Task: estimate the strained cells' stresses (r²SCAN) result for orthorhombic ZrIBr in Pnnm (temperature: 900, bands: hse06, carriers: holes, doping: 19).
Answer: longitudinal modulus, as AMSET was given it 40 GPa

Task: estimate the strained cells' stresses (r²SCAN+rVV10) result for tetragonal AuAlSnTe4 (gold aluminum tin telluride) in I-4 (temperature: 600, bands: hse06, carriers: holes, doping: 19).
Answer: longitudinal modulus, as AMSET was given it 57 GPa